Task: estimate the r²SCAN+rVV10 result for a loss peak (mostly the O-H stretch of hydrogen-bonded OH bonded to Si) in the infrared difference spectrum (after less before, reacting groups only, field normal to the surface, 20 cm-1 line width) of the step O-H* + MoO2Cl2 → O-MoO2Cl* + HCl on 4H-SiC(0001) passivated with one OH group per surface silicon (simulation cell of 1.0 nm²) (remark: not checked against measurements; an idealized termination; the product may have lower forms).
Answer: loss of infrared intensity per cell, expressed as that of a single line of equal height 93 km/mol

Q: What does r²SCAN+rVV10 give for a loss peak (mostly the O-H stretch of weakly hydrogen-bonded OH bonded to Si; the higher in wavenumber of 2 such) in the infrared difference spectrum (after less before, reacting groups only, field normal to the surface, 20 cm-1 line width) of the step O-H* + SiMe3(NEt2) → O-SiMe2(NEt2)* + CH4 on OH-terminated α-cristobalite SiO2(101) with 4.9 single Si-OH groups per nm² (simulation cell of 1.6 nm²) (remark: not checked against measurements; the product may have lower forms)?
A: The loss of infrared intensity per cell, expressed as that of a single line of equal height is 8.4 km/mol.

Task: estimate the r²SCAN+rVV10 result for a loss peak (mostly the O-H stretch of hydrogen-bonded OH bonded to Ga and In) in the infrared difference spectrum (after less before, reacting groups only, field normal to the surface, 20 cm-1 line width) of the step O-H* + HfCl4 → O-HfCl3* + HCl on a-InGaZnO4 surface at a coverage of 6.9 OH/nm² (simulation cell of 1.2 nm²) (remark: not checked against measurements; one small patch, and a learned potential made the glass; the product may have lower forms).
Answer: loss of infrared intensity per cell, expressed as that of a single line of equal height 9.2 km/mol

Task: estimate the r²SCAN+rVV10 result for a loss peak (mostly the O-H stretch of OH bonded to two Al; the higher in wavenumber of 2 such) in the infrared difference spectrum (after less before, reacting groups only, field normal to the surface, 20 cm-1 line width) of the step O-H* + SiPh(OMe)3 → O-SiPh(OMe)2* + MeOH on OH-terminated α-Al2O3(0001) with 15.3 bridging OH nm⁻² (simulation cell of 1.4 nm²) (remark: not checked against measurements; the product may have lower forms).
Answer: loss of infrared intensity per cell, expressed as that of a single line of equal height 37 km/mol